We ran r²SCAN with half a core hole on an O atom (neighbours Zn at 1.89 Å (which has 3 O), Ga at 1.92 Å (4 O), Ga at 2.13 Å (5 O), In at 2.22 Å (5 O); 1.81 Å from the defect) at an O vacancy (charge +2; the missing O was bonded to 1 In, 1 Ga and 2 Zn; nearest metals Zn at 2.0 Å, Ga at 2.1 Å, Zn at 2.1 Å, In at 2.9 Å and Zn at 3.1 Å) in low-density a-InGaZnO$_4$ (ρ = 4.75 g/cm³) (broadening width 1 eV, energies corrected to reproduce the experimental peak in ZnO) (remark: not checked against measurements; a learned potential made the glass) and found that its cross section at the 1st of 4 maxima in the O K-edge NEXAFS spectrum is 1.24 Mb, its peak absorption cross section at the oxygen K edge (2nd peak out of 4) is 0.97 Mb, its O K-edge XANES peak cross-section (peak 3 of 4) is 0.93 Mb and its oxygen K-edge X-ray absorption cross section at peak 4 of 4 is 0.60 Mb.